DFT results

| Crystal | Symmetry | Functional | Result |
|---|---|---|---|
| miguelromeroite (Mn₅(HAsO₄)₂(AsO₄)₂·4H₂O) | - | r²SCAN+U | valence-band hole effective mass at an angle of 17° to a 46 m₀ |
| AgRb₂Br₂Cl₂ | Pmm2, No. 25 | r²SCAN+rVV10 | mh* along c 2.4 m₀; hole mass along the b-axis 2.4 m₀ |
| In₂CoTe₄ | I4̄2m, No. 121 | r²SCAN+rVV10 | hole eff. mass (ab plane) 1.2 m₀; mh* along c 0.80 m₀ |
| MnKAsCl₆ | P312, No. 149 | r²SCAN+U+rVV10 | hole eff. mass (ab plane) 22 m₀; mh* along c 41 m₀ |
| holmia | P3̄m1, No. 164 | DFT-r2SCAN | hole eff. mass (ab plane) 1.7 m₀; mh* along c 0.69 m₀ |
| CsTlHgBr6 | P312 | r²SCAN+rVV10 | hole eff. mass (ab plane) 4.9 m₀; mh* along c 31 m₀ |
| GaNaFr₂P₂ | Ibam, No. 72 | r²SCAN+rVV10 | m*h,a 0.94 m₀; mh* along c 1.2 m₀; hole mass along the b-axis 5.8 m₀ |
| C17H15BF2N2O2 | P-1 | r²SCAN+rVV10 | valence-band hole effective mass at an angle of 26° to a 14 m₀; hole mass 18° off [110] 34 m₀ |
| Rb3VO2S2 | Fmm2 | r²SCAN+rVV10 | hole mass along the b-axis 0.92 m₀; mh* along c 1.6 m₀; m*h,a 23 m₀ |
| C₂₈H₂₄N₂O₂S | C2, No. 5 | r²SCAN+rVV10 | hole mass along the b-axis 9.8 m₀; mh at 16° to the (001) plane normal 46 m₀ |
| MgMnP2O7 | P-1 | r²SCAN+U | hole mass 11° off [11̄0] 18 m₀; hole mass 10° off [110] 22 m₀ |
| PbMg₃C₄O₁₂ | R32, No. 155 | DFT-r2SCAN | hole eff. mass (ab plane) 2.8 m₀; mh* along c 11 m₀ |